Au adatom on Ag(111) by RPBE (remark: the same calculation in r2SCAN+rVV10 missed its lab check on metal adatoms) => adsorption energy from the free atom (negative if bound) -2.129 eV
N₂ adsorbed on the Si-terminated TiSi(210) surface (b < c < a) by rev-vdW-DF2 => shortest bond from adsorbate N to surface Ti 2.15 Å, N-N bond length within the adsorbate 1.11 Å
AlN(10-10), with one F on each top Al and one H on each top N, recoil ejection of NH from the surface, surface-normal impulse toward the vacuum on all of NH, linked to the slab by 3 N–Al bonds, its N located 1.60 Å below the uppermost atom, 0.93 nm² cell at 0 K by r2SCAN molecular dynamics (remark: not checked against measurements) => outward kinetic energy left to the NH once it has escaped (estimated after a recoil of 11.63 eV) 1.59 eV
Al(CH3)2Cl adsorbed on Rh(211) by rev-vdW-DF2 (remark: some starts fell apart, so it may be short-lived) => shortest bond from adsorbate Al to surface Rh 2.45 Å, shortest bond from adsorbate C to surface Rh 2.12 Å, shortest bond from adsorbate Cl to surface Rh 2.42 Å, longest Al-C bond length within the adsorbate 2.42 Å, Al-Cl bond length within the adsorbate 2.31 Å
bare (111) face of copper, RuO4 adsorbed on a full inhibitor layer of hexanethiol (bound by HexSH → C6H13S* + ½ H2; 6.1 per nm²), less one molecule per cell,, lateral cell area: 1.48 nm² by transition-state theory on optB88-vdW//r2SCAN+rVV10 (remark: not checked against measurements; with estimated vibrations) => Arrhenius activation energy of molecular desorption (250 °C) 2.52 eV, log10 of the rate constant of molecular desorption in s⁻¹ (150 °C) -13.1, log10 of the rate constant of molecular desorption in s⁻¹ (250 °C) -7.3, log10 of the rate constant of molecular desorption in s⁻¹ (350 °C) -3.4
gas-phase reaction Te(iBu)Cl → TeCl + iBu by r2SCAN-D4//PBE0-D3(BJ) (remark: spin-orbit coupling is treated only roughly) => bond dissociation enthalpy at 298 K 198.4 kJ/mol
hydroxylated m-ZrO₂(1̄11) slab with 4.5 bridge-bonded OH per nm² of surface, O atom (in CH3O3S; bonded to S, and to Zr of the surface; one of 2 alike) of reacted MeSO3H (split into CH3O3S (on Zr) and H (on O)), coverage = 0.75/nm2 by PBEsol ΔSCF on r2SCAN+rVV10 geometries (remark: its lab check passed, but had no case like this; other products may be lower) => core-level O 1s binding energy (from the vacuum level of the adsorbate-free surface, calibrated to one measured line) 537.17 eV, core-level O 1s binding-energy shift (relative to the substrate's own line) 2.34 eV
gaseous Ir(thd), name: (2,2,6,6-tetramethyl-3,5-heptanedionato)iridium by ωB97X-D3(BJ) => zero-point energy 7.761 eV
gaseous SiCl, name: chlorosilylidyne radical by PBE0-D3(BJ)//ωB97X-D3(BJ) (remark: not checked against measurements) => vertical ionization energy 7.56 eV, vertical electron affinity 1.14 eV, anion vertical detachment energy 1.46 eV
gaseous WO2(OH)(OtBu), name: (tert-butoxo)(hydroxo)dioxotungsten by PBE0-D3(BJ)//ωB97X-D3(BJ) (remark: not checked against measurements) => vertical ionization energy 10.43 eV, adiabatic ionization energy 9.76 eV, adiabatic electron affinity 0.90 eV, anion vertical detachment energy 2.31 eV
amorphous Ta₂O₅ surface with an OH density of 4.7 nm⁻², reaction HfCp2Cl2 → Hf(C5H5)2Cl* + Cl* (HfCp2Cl2 = dichlorobis(cyclopentadienyl)hafnium), 10 Pa gas pressure, 1.27 nm² cell by transition-state theory on rev-vdW-DF2//r2SCAN+rVV10 (remark: this method missed its lab check on sticking probabilities; one patch of a glass that a learned potential made; the product can fall back, so it assumes a further step that takes 1 s; the slab has a lower form) => log10 of the net rate per site in s⁻¹, ignoring competing reactions (150 °C) -2.3, log10 of the net rate per site in s⁻¹, ignoring competing reactions (250 °C) -4.5, log10 of the net rate per site in s⁻¹, ignoring competing reactions (350 °C) -6.2, log10 of the net rate per site in s⁻¹, ignoring competing reactions (450 °C) -7.3
reaction Al(N(CH3)2)2* + TiCpCl3* → Al(N(CH3)2)2Cl* + TiCpCl2* on Al-terminated γ-TiAl(110) by harmonic transition-state theory on rev-vdW-DF2 (remark: this method missed its lab check on barriers; close to its periodic image, so may depend on the cell's size) => log10 of the backward rate constant in s⁻¹ (300 °C, per site at unit coverages) 4.7
a free-standing (110) film of 6 cation layers cut from tetragonal (P42/nmc) Hf0.5Zr0.5O2, indexed on a 3.6 × 3.6 × 5.2 Å cell, Hf and Zr in alternate planes, with 1 × (O replaced by 2 Cl) on each face per 26 Å² cell by LDA on r2SCAN+rVV10 geometries (remark: not checked against measurements; the film left that phase as it relaxed, and what it became depends on the search) => excess energy per surface area (mean of both faces, relative to the crystal and free HCl and H2O at 0 K) 0.819 J/m², energy relative to the bulk monoclinic (P21/c) phase and free HCl and H2O at 0 K 308.0 meV per cation, energy change from the bare film (per O replaced by 2 Cl, taking up HCl and giving off H2O, negative if favorable) -2.242 eV, magnitude of the difference between its faces' vacuum levels 0.00 eV
amorphous In-Ga-Zn oxide (In:Ga:Zn = 2:1:1), O atom (bonded to 2 In and 2 Zn; 2.62 Å from the defect) at an O vacancy holding one H (charge +1; as H on metal; the missing O was bonded to 1 In, 1 Ga and 2 Zn; nearest metals In at 1.9 Å, Zn at 2.0 Å, Zn at 2.1 Å, Ga at 2.2 Å and Ga at 3.6 Å) by HSE06 on r2SCAN geometries (remark: such values missed their lab check; a learned potential made the glass) => quadrupole coupling C_Q of ¹⁷O -2.60 MHz
CaSi (Cmcm, #63), Ca-Si divacancy by PBEsol (remark: the same calculation in r2SCAN missed its lab check on diffusion in compounds) => effective formation energy (stoichiometric crystal at 300 °C) 2.51 eV
gas-phase reaction Se(SiMe3)2 → Se(SiMe3) + SiMe3 by PBE0-D3(BJ) => bond dissociation enthalpy at 298 K 338.6 kJ/mol, reaction entropy at 298 K and 1 bar 187 J/(mol K)
the gas-phase dissociative electron attachment e⁻ + C6H5I → C6H4I⁻ (SMILES Ic1[c]cccc1) + H, parent molecule: iodobenzene by CCSD(T)//ωB97X-D3(BJ) (remark: not checked against measurements) => thermochemical threshold energy at 0 K 2.99 eV
reaction in which H₂O₂ in water oxidizes the silicon–germanium bond of the SiGe model cluster Si(SiH₃)₂(OH)-GeH₃, stepwise oxidative pathway, 1 M etchant, 3 added explicit waters by PBE0-D3(BJ)/SMD//B3LYP-D4 (remark: this method missed its lab check) => Gibbs energy of the reactant complex relative to the separated reactants (25 °C) 10.9 kJ/mol, Gibbs energy of the first intermediate relative to the separated reactants (adduct, 25 °C) 72.0 kJ/mol, Gibbs energy of the second transition state relative to the separated reactants (H transfer, 25 °C) 76.1 kJ/mol, Gibbs energy of the second intermediate relative to the separated reactants (adduct, 25 °C) 75.5 kJ/mol, Gibbs energy of the third transition state relative to the separated reactants (Ge-O forms, Si-Ge breaks, O-O breaks and 2 H transfers, 25 °C) 82.9 kJ/mol, Gibbs energy of the product complex relative to the separated reactants (25 °C) -410.7 kJ/mol
the reactant complex of the gas-phase ligand exchange Rh(C2H4)2Cp + AlH3 → RhH(C2H4)2 + AlH2Cp, singlet by ωB97X-D3(BJ) => entropy at 298 K and 1 bar relative to the separated reactants -169.0 J/(mol K), Rh-Al distance (additional bond between the two reactants) 2.74 Å, Rh-Al Mayer bond order (additional bond between the two reactants) 0.32, total Hirshfeld charge on the first reactant's atoms 0.39 e
Pd at the coincidence interface of Cu(111) with cubic (3C) SiC(111) terminated by Si, most stable site, solute coverage 1 atom per 0.72 nm², 13:9 coincidence cell, 13.9° rotation, SiC strained -1.4% and -1.4% by r2SCAN (remark: an idealized interface, with no sites tried inside the SiC) => shortest Pd-Si distance from the solute 2.33 Å, shortest Pd-Cu distance from the solute 2.56 Å, Bader charge of the Pd solute -0.76 e, Hirshfeld magnetic moment of the Pd solute 0.00 μB, Voronoi volume of the Pd solute 12.6 Å³
gas-phase reaction TaF4(NMe2) → TaHF4 + MeN=CH2 by PBE0-D3(BJ) (remark: not checked against measurements) => reaction enthalpy at 298 K 222.1 kJ/mol, reaction entropy at 298 K and 1 bar 166 J/(mol K)
reaction Ti(N(CH3)2)2Cl* → Ti(N(CH3)2)2* + Cl* on Al-terminated Al3Ti(110) by harmonic transition-state theory on rev-vdW-DF2 (remark: this method missed its lab check on barriers) => log10 of the forward rate constant in s⁻¹ (200 °C) 8.0, log10 of the forward rate constant in s⁻¹ (300 °C) 8.8, log10 of the forward rate constant in s⁻¹ (400 °C) 9.5, log10 of the backward rate constant in s⁻¹ (300 °C, per site at unit coverages) 11.6
interstitial C near the SiO₂/4H-SiC interfaces on both polar faces, 0.9 Å into the amorphous SiO2 from interface 1, the Si face, (0001), of 4H-SiC against SiO2, bonded to 1 C + 1 O + 1 Si at charge +2, bonded to 1 C + 2 Si at charge -2 by HSE06 (remark: one site in one model; shallow levels aren't counted; the defect moves or rebonds away from this site) => stable charge with the Fermi level at the VBM of 4H-SiC 2 e, stable charge with the Fermi level at the CBM of 4H-SiC -2 e
gaseous V(NEtMe)3, name: tris(ethylmethylamido)vanadium by binary-encounter-Bethe (BEB) theory on Hartree-Fock orbitals with an ωB97M-V threshold (remark: not checked against measurements; its ionization threshold is unsure; Hartree-Fock's electronic state may differ from DFT's) => total electron-impact ionization cross section at 50 eV 32.0 Å², total electron-impact ionization cross section at 70 eV 34.2 Å², total electron-impact ionization cross section at 100 eV 33.6 Å², total electron-impact ionization cross section at 200 eV 27.0 Å², total electron-impact ionization cross section at 500 eV 16.0 Å², total electron-impact ionization cross section at 1000 eV 9.75 Å²
vacant O site in amorphous Ga–Zn oxide (Ga:Zn = 2:1), 32 electron-trapping sites sampled, Fermi level at the CBM by DD-PBE0 (remark: a learned potential made the glass; not checked against measurements) => share of sites whose stable charge is 0 100 %
ZrN (Fm3̄m, #225), free-standing 0.61 nm diameter [110] nanowire, 8-atom Zr₄N₄ repeat unit, axial transport at 300 K by RPBE on rescaled r2SCAN geometries (remark: not checked against measurements; gapped, so only thermal carriers conduct and the value is very unsure) => ballistic conductance 0.386 G₀, ballistic conductance per cross-sectional area 0.0993 ×10¹⁵ S/m², ratio to the bulk's ballistic conductance per area 0.0892, ratio to the bulk's conductivity (at the same constant relaxation time) 0.0179, share of the ballistic conductance in the better-conducting spin channel 50 %
dissociative ionization of gas-phase GaH₃(CO) by electron impact to give GaH₂(CO)⁺ + H + 2e⁻ by CCSD(T)//ωB97X-D3(BJ) (remark: not checked against measurements) => thermochemical threshold energy at 0 K 9.98 eV
amorphous Si₃N₄ film surface with NH₂ and NH site densities of 4.3 and 4.3 nm⁻², respectively, reaction RuO4 → RuO4* (in which the surface's Si-N bond parts) at a full inhibitor layer of benzenethiol (bound by PhSH + NH2* → C6H5S* + NH3; 3.4 per nm²), 10 Pa gas pressure, 1.16 nm² cell by transition-state theory on optB88-vdW//r2SCAN+rVV10 (remark: not checked against measurements; from a constrained structure, not a true saddle; its edge-sharing tetrahedra may be unusually reactive; one patch of a glass that a learned potential made; the slab has a lower form; with estimated vibrations) => log10 of the rate constant of the reaction from the adsorbed state in s⁻¹ (250 °C) -17.7
amorphous In-Ga-Zn-O (In:Ga:Zn = 1:1:4), O atom (of a hydroxyl; neighbours Zn at 2.03 Å (which has 4 O), Zn at 2.05 Å (4 O), Zn at 2.10 Å (4 O); H at 1.003 Å; 1.0 Å from the defect) at interstitial H (charge -1; as a hydroxyl; nearest metals Zn at 2.5 Å, Zn at 2.5 Å, Zn at 2.5 Å, Zn at 2.6 Å and Zn at 3.1 Å) by HSE06 ΔSCF on r2SCAN geometries (remark: a learned potential made the glass; metals trap two of the electrons, and in HSE06 such forms are almost never as stable as charge +1; without the cell's charged background, about 0.2 eV higher per unit of positive charge) => core-level O 1s binding-energy shift (relative to its element's mean in the defect-free film) 1.46 eV
V_O near the interface of an amorphous Al₂O₃ layer on bixbyite In₂O₃(001), 0.0 Å into the bixbyite In2O3 from interface 1, at a site bonded to 1 Al + 2 In by HSE06 (remark: one site in one model) => net spin moment (charge state +2) 0.00 μB, shortest distance across the vacancy, Al-In (charge state +2) 3.31 Å
the aqueous cleavage of the Si-Ge bond of Si(GeH3)(OH)2-GeH3 (a cluster model of SiGe) by H2F3⁻, 3 further explicit waters, etchant at 1 mol/L, associative path by ωB97M-V/SMD//B3LYP-D4 (remark: this method missed its lab check; ωB97M-V's barriers for Ge and SiGe are far above those from measured etch rates) => Gibbs energy barrier at 25 °C (largest rise from the reactants or any minimum reached first) 43.7 kJ/mol, log10 of the Eyring rate per bond in s⁻¹ (25 °C, 1 mol/L of etchant) 5.1, log10 of the second-order Eyring rate constant per bond in L mol⁻¹ s⁻¹ (25 °C, dilute limit) 5.1
tetragonal (P42/nmc) Hf0.5Zr0.5O2 with Gd on 3.12% of the cation sites, Sc on 3.12% of the cation sites and compensating vacancies on 1.56% of the O sites, stress-free, one quasi-random Hf15Zr15GdScO63 cell by HSE06 (remark: not checked against measurements; the tetragonal cell is distorted, and is tetragonal only on average) => mean optical permittivity 4.49